{"compound": "ZnMoN2 (10-10) surface", "space_group": "P6_3mc", "method": "r2SCAN meta-GGA", "adsorption energy of O by r2SCAN [eV]": -1.85, "adsorption energy of N by r2SCAN [eV]": -1.36, "adsorption energy of N less that of O by r2SCAN [eV]": 0.484}
{"compound": "quadruple perovskite CaCu3Ru4O12 (100) surface", "method": "r2SCAN meta-GGA", "adsorption energy of O by r2SCAN [eV]": 1.14, "adsorption energy of OOH by r2SCAN [eV]": 2.73, "adsorption energy of O less that of OOH by r2SCAN [eV]": -1.59}
{"compound": "MnCoSi2 (100) surface", "space_group": "P2_1", "method": "r2SCAN meta-GGA", "adsorption energy of O by r2SCAN [eV]": -0.601}
{"compound": "Fe7Ni5 (201) surface", "space_group": "Cmmm", "method": "r2SCAN meta-GGA", "adsorption energy of O by r2SCAN [eV]": -1.096}